Calculated properties

Within rev-vdW-DF2, the reaction Ti(N(CH3)2)3(Cp)* → Ti(CH3NCH2)(N(CH3)2)2(Cp)* + H* on Si-terminated TiSi(210) (axes b < c < a) (remark: this method puts whole depositions too far uphill) is found to have a reaction energy (each species adsorbed separately) of 0.04 eV.